[DFT-PBEsol] NbSi4Ti3 (Pmmm), neutral silicon vacancy (VSi) (site 1 of 2), +1% biaxial epitaxial strain on (001) (ordered-phase indexing), 32-atom simulation cell, elemental phases as reference: formation energy = 2.23 eV
[DFT-PBEsol] BaO3Ti (Pm), neutral titanium vacancy (VTi), 30 atoms per supercell, pure elements as reference: formation energy = 14.64 eV
[PBE+D3] Al3GaO6 (Cm), neutral O vacancy (site 2 of 6), 40-atom cell, from the pure elements (remark: doubtful: it includes the strain energy of another functional's geometry): formation energy = 6.23 eV
[MS2] CoSbS (P213), neutral Co vacancy, 24-atom cell, from the pure elements (remark: doubtful: it includes the strain energy of another functional's geometry): formation energy = 2.80 eV
[DFT (LDA)] NbTe4W (P-6m2), neutral tungsten antisite on the tellurium site (WTe) (next to 3 W), 24 atoms per supercell, pure elements as reference (remark: doubtful: it includes the strain energy of another functional's geometry): formation energy = 4.24 eV
[optB86b-vdW] Au2Ga2In (P6_3/mmc), neutral gold antisite on the indium site (AuIn), 30 atoms per supercell, pure elements as reference (remark: doubtful: it includes the strain energy of another functional's geometry): formation energy = 0.67 eV
[PET-OMat-S (machine-learned potential)] Cl5KSn2 (Fmmm), neutral chlorine vacancy (VCl) (1-fold site), 32 atoms per supercell, pure elements as reference: formation energy = 2.85 eV
[rev-vdW-DF2] GeSb2Se2Te2 (R3m), neutral Te vacancy (3-fold site), 28-atom cell, from the pure elements: formation energy = 1.95 eV
[PET-OMat-S (machine-learned potential)] B2CoFe (Pmn2_1), neutral cobalt antisite on the iron site (CoFe), 32 atoms per supercell, pure elements as reference: formation energy = -0.01 eV
[r2SCAN+rVV10] α-Ga2O3 (R-3c), neutral Ga vacancy, 40-atom cell, O-rich (remark: doubtful: it includes the strain energy of another functional's geometry): formation energy = 4.49 eV
[DFT-PBEsol] ε-FeSi (P2_13), neutral silicon antisite on the iron site (SiFe), supercell size: 32 atoms, chemical potential limit: Si-rich: formation energy = 0.33 eV
[DFT-PBE] H2TiZr (Pmmm), neutral zirconium vacancy (VZr), 32 atoms per supercell, pure elements as reference: formation energy = 2.28 eV
[DFT-PBEsol] MnPtSb (F-43m), neutral platinum vacancy (VPt), 24 atoms per supercell, pure elements as reference: formation energy = 1.88 eV
[rev-vdW-DF2] famatinite Cu3S4Sb (I-42m), neutral copper vacancy (VCu) (site 1 of 2), 32 atoms per supercell, pure elements as reference (remark: doubtful: it includes the strain energy of another functional's geometry): formation energy = 0.59 eV
[PBE+D3(BJ)] Ga2SSe (P-3m1), neutral gallium vacancy (VGa) (next to 1 Ga and 3 Se), 32 atoms per supercell, pure elements as reference: formation energy = 2.92 eV
[MACE-MPA-0 (machine-learned potential)] alpha-Ga4GeO8 (C2/m), neutral germanium antisite on the gallium site (GeGa) (4-fold site), 26 atoms per supercell, pure elements as reference: formation energy = 0.97 eV